r2SCAN predicts that Na hopping between interstitial positions in cubic BAs (path: the lowest for long-range travel, charge +1) (remark: not checked against measurements) has an activation barrier for hopping of 1.98 eV, a migration volume (positive if pressure raises the barrier) of 3.4 Å^3, a dE_m/dε for in-plane biaxial strain, (001) plane (ε > 0 in tension) of -47 meV/%, a minimum strain derivative of the migration barrier over orientations, uniaxial stress along [110] (tensile strain positive) of -85 meV/% and an upper limit over orientations of the slope of hopping barrier versus tensile strain, uniaxial loading along [110] of 40 meV/%. PBEsol on r²SCAN geometries predicts that Au on Ta's site in amorphous Ta2N (mean over sites) (remark: not checked against measurements; a learned potential made the glass) has a substitutional defect formation energy (bulk Au and bulk Ta reservoirs) of 2.28 eV.